Computed values

1. (001) Sr2Ga3 surface (space group Cmcm, orthorhombic), 8.6 Å thick layer: MACE-MPA-0 (machine-learned potential) surface energy 0.71 J/m2
2. (11-20) ordered Ga0.25Al0.75P0.75As0.25 surface (space group P3m1, trigonal), 5.8 Å thick layer: TM (remark: doubtful: it includes the strain energy of another functional's geometry) surface energy 0.91 J/m2
3. (11-20) ordered Hg0.25Zn0.75Se surface (space group P3m1, trigonal), 4.1 Å thick layer: N12 (remark: doubtful: it includes the strain energy of another functional's geometry) surface energy 0.11 J/m2
4. (11-20) Ni2Au3CuSn6 surface (space group P-31m, trigonal), 7.2 Å thick layer: SevenNet-0 (machine-learned potential) surface energy 0.49 J/m2
5. (110) YbIr surface (space group Pm-3m, cubic), 11.6 Å thick layer: HSE06 (remark: doubtful: it includes the strain energy of another functional's geometry) surface energy 1.24 J/m2
6. (001) ScIrO4 surface (space group P21/c, monoclinic), 7.0 Å thick layer: optPBE-vdW (remark: doubtful: it includes the strain energy of another functional's geometry) surface energy 1.41 J/m2
7. (100) TiRu4Ge3 surface (space group I4/mmm, tetragonal), 8.5 Å thick layer: r²SCAN surface energy 1.64 J/m2
8. SrPtZn (space group P63/mmc), (11-20) surface, 6.5 Å film: GGA-PBEsol surface energy 1.00 J/m2
9. MgAg3ZnGa (space group P21/m), (100) surface, 22.2 Å film: r2SCAN-L (remark: doubtful: it includes the strain energy of another functional's geometry) surface energy 0.91 J/m2
10. (0001) hexagonal Ni3In surface, 4.2 Å thick layer: GGA-PBEsol surface energy 1.67 J/m2
11. (11-20) CaPtP surface (space group P-6m2, hexagonal), 4.0 Å thick layer: HISS (remark: doubtful: it includes the strain energy of another functional's geometry) surface energy 1.16 J/m2
12. (10-10) La3Rh2In3 surface (space group P-62m, hexagonal), 6.6 Å thick layer: HSE06 (remark: doubtful: it includes the strain energy of another functional's geometry) surface energy 0.89 J/m2